[HSE06] amorphous gallium zinc oxide (5:1 Ga:Zn) with one O replaced by N, O site with O–Ga bonds of 1.84, 1.92 and 1.96 Å before defect formation, ε_F at the CBM, μ = ½E(N2) and ½E(O2) (remark: a learned potential made the glass; not checked against measurements, and a related check on crystals missed; a single hole may be bound too weakly; one site in one model): energy of formation for charge state 0 = 4.72 eV
[optB88-vdW//rev-vdW-DF2] PF2O adsorbed on the Rh(111) surface (remark: the same calculation in rev-vdW-DF2 missed its lab check): energy of formation from H2O(g), PH3(g), HF(g) and H2(g) = -3.08 eV
[r2SCAN+rVV10//rev-vdW-DF2] CCHCHCHC–NiSi(010) adsorption system (nickel/silicon surface termination, Miller indices in the b < a < c setting) (remark: the same calculation in rev-vdW-DF2 missed its lab check; the surface itself rearranges): reaction energy of formation from gaseous CH4 and gaseous H2 = 6.48 eV
[optB88-vdW//rev-vdW-DF2] Mo(NH2)Br4/β-Mo2N(001) (mixed Mo/N termination) (remark: the same calculation in rev-vdW-DF2 missed its lab check): ΔE_form (ref. Mo(s), HBr(g), NH3(g), H2(g)) = -7.95 eV
[optB88-vdW//rev-vdW-DF2] HfN adsorbed on Hf/N-terminated HfN(100) (remark: the same calculation in rev-vdW-DF2 missed its lab check; the program warned about an electronic state): formation energy (reference species: Hf(s), NH3(g), H2(g)) = 0.16 eV
[optB88-vdW//rev-vdW-DF2] Al(C2H5)Br adsorbed on Al-terminated γ-TiAl(110) (remark: the same calculation in rev-vdW-DF2 missed its lab check): ΔE_form (ref. Al(s), HBr(g), CH4(g), H2(g)) = -1.26 eV
[HSE06 (relaxed in HSE06)] O interstitial defect in a low-density amorphous InGaZnO4 network (5.53 g cm⁻³), at a site where it rests at charge 0 as a peroxide ion, with O bonded to Ga at 1.86 Å, and O bonded to Zn at 2.12 Å, Zn at 2.14 Å, In at 2.22 Å, Fermi level at the conduction band minimum, against ½O2 (remark: a learned potential made the glass; not checked against measurements, and a related check on crystals missed; one site in one model; the glass itself moved as HSE06 relaxed it): energy of formation for charge state 0 = 0.74 eV, energy of formation for charge state -2 = -0.65 eV
[HISS] molecular N2 interstitial defect in amorphous GaZnO (Ga/Zn = 1/5), averaged over sites bordering voids, Fermi level at the bottom of the conduction band, N2 gas as reference (remark: a learned potential made the glass; not checked against measurements; without dispersion): energy of formation for charge state 0 = 0.99 eV
[HSE06] an O vacancy holding one H in amorphous Ga-Zn oxide (Ga:Zn = 2:1), mean over 12 sites with 2 Ga + 1 Zn around the site, Fermi level at the conduction band minimum, against ½O2 and ½H2 (remark: a learned potential made the glass; not checked against measurements; some of its traps are shallow in r2SCAN, and may ionise in a larger cell): energy of formation for charge state -1 = 4.23 eV
[HISS] interstitial C near the interface of SiO2 on 4H-SiC(11-20), 0.9 Å into the amorphous SiO2 from interface 1, bonded to 1 C + 1 O at charge +2, bonded to 1 O at charge -2, Fermi level at the VBM of 4H-SiC, against graphite (remark: one site in one model; includes a wider rearrangement of the stack; the defect moves or rebonds away from this site; not converged with the cell's size; its depth differs with its charge; not checked against measurements): formation energy for a defect charge of -1 = 5.40 eV, formation energy for a defect charge of -2 = 8.43 eV
[HISS] an O vacancy near the interface of Al2O3 on GaN(0001), 2.9 Å into the amorphous Al2O3 from interface 2, the N face, (000-1), of GaN against Al2O3, at a site bonded to 3 Al, Fermi level at the VBM of GaN, against O2 molecules (remark: one site in one model; not checked against measurements): formation energy for a defect charge of +1 = 4.46 eV, formation energy for a defect charge of 0 = 6.20 eV
[r2SCAN] interstitial H in the Si4O5N2/Si(001) interface region, 2.5 Å into the Si from interface 2, bonded to 2 Si at charge +1, bonded to 1 Si at charge -1, Fermi level at the VBM of Si, against H2 molecules (remark: one site in one model; not checked against measurements): formation energy for a defect charge of 0 = 1.22 eV
[HISS] interstitial O near the interface of amorphous Al2O3 on amorphous InGaZn4O7, 2.5 Å into the amorphous InGaZn4O7 from interface 2, bonded to 3 In at charge 0, bonded to 3 In at charge -2, Fermi level at the VBM of amorphous InGaZn4O7, against O2 molecules (remark: one site in one model; not checked against measurements): formation energy for a defect charge of -1 = 3.54 eV
[DD-PBE0] interstitial O in amorphous In-Ga-Zn-O with an In:Ga:Zn atomic ratio of 1:1:2, at a site where it rests at charge 0 as a peroxide ion, with O bonded to Ga at 2.13 Å, Zn at 2.16 Å, In at 2.22 Å, and O bonded to Ga at 1.91 Å, Zn at 2.10 Å, Zn at 2.11 Å, Fermi level at the conduction band minimum, against ½O2 (remark: a learned potential made the glass; not checked against measurements, and a related check on crystals missed; a single hole may be bound too weakly; one site in one model): energy of formation for charge state -1 = 0.17 eV
[optB88-vdW//rev-vdW-DF2] Co(CH2CHCH2)(CO) adsorbed on Al/Co-terminated CoAl(110) (remark: the same calculation in rev-vdW-DF2 missed its lab check): ΔE_form (ref. Co(s), CH4(g), H2O(g), H2(g)) = 3.73 eV
[rev-vdW-DF2] CCCCC adsorbed on Si-terminated PtSi(011) (axes b < a < c) (remark: this method missed its lab check): reaction energy of formation from gaseous CH4 and gaseous H2 = 10.26 eV